{"compound": "romarchite (tin(II) oxide)", "system": "O vacancy adjacent to N incorporated on the O sublattice, q = -1, point group C1, approximately C2", "method": "PBEsol at r2SCAN's lattice", "mean N–Sn distance (defect N to 4 Sn neighbours) [Å]": 2.179}